We ran HSE06+BSE on Sr2FeTaO6 (Fm-3m) (remark: not the ground state) and found that its electron–hole binding energy of the lowest direct excitonic state is 0.502 eV and its index of refraction at 589 nm (excitons included) is 2.178.